An O atom (bonded to 1 In and 2 Ga; 3.37 Å from the defect) at an O vacancy holding one H (charge -1; as H on metal; the missing O was bonded to 3 In and 1 Zn; nearest metals Zn at 1.6 Å, In at 1.9 Å, In at 2.4 Å, In at 2.4 Å and Ga at 3.5 Å) in amorphous form of InGaZnO4 was studied in HSE06 on r2SCAN geometries (remark: such values missed their lab check; a learned potential made the glass; metals trap two of the electrons, and in HSE06 such forms are almost never as stable as charge +1), where its ¹⁷O quadrupole coupling C_Q (eQV_zz/h) equals 5.62 MHz.